Simulation summary

[MACE-MPA-0 (machine-learned potential)] RuRhAl2 (P4/mmm) (remark: without LO-TO splitting): ω_max(Γ) = 327 cm^-1